Calculated properties

Ga1 Ni1 Pt4 (100) surface in #65, 7.8 Å film; DFT (r2SCAN); surface energy per unit area 2.0 J/m²
MgGaAs in C2, (100) surface, 7.4 Å film; DFT (r2SCAN); surface energy per unit area 0.5 J/m²
C1 N5 Nb4 Ta2 (100) surface in #12, 11.3 Å film; MS-B86bl (remark: doubtful: it includes the strain energy of another functional's geometry); surface energy per unit area 2.3 J/m²
C2 In1 Nb4 Ni1 (112̄0) surface in #187, 4.7 Å film; DFT (r2SCAN); surface energy per unit area 2.4 J/m²